Calculated properties

Task: estimate the transition-state theory on optB88-vdW//r2SCAN+rVV10 (no better than guessing on published processes) result for the initial uptake of MoCl5 after the inhibitor butanal (100 Pa; a layer with a one-molecule gap in each cell wherever it stays) on bare Mo(110) versus amorphous SiO2 with 4.1 OH per nm² (precursor at 10 Pa) (remark: r2SCAN+rVV10 missed its lab check on sticking probabilities; first steps on ideal surfaces, not a film's selectivity; one patch of a glass that a learned potential made; the limits are for a further step that takes 1 s or no time; the slab has a lower form; this approach missed its lab check on selectivity; uptake on Mo(110) is rough; uptake on SiO2 may be too low).
Answer: lower limit of log10 of the uptake-rate ratio Mo(110)/SiO₂ at 250 °C -2.8, lower limit of log10 of the uptake-rate ratio Mo(110)/SiO₂ at 400 °C -3.7, lower limit of log10 of the uptake-rate ratio Mo(110)/SiO₂ at 550 °C -4.4, orders of magnitude by which uptake on Mo(110) is faster than on SiO₂ at 250 °C, upper limit 0.0, orders of magnitude by which uptake on Mo(110) is faster than on SiO₂ at 400 °C, upper limit 0.4 and orders of magnitude by which uptake on Mo(110) is faster than on SiO₂ at 550 °C, upper limit 1.0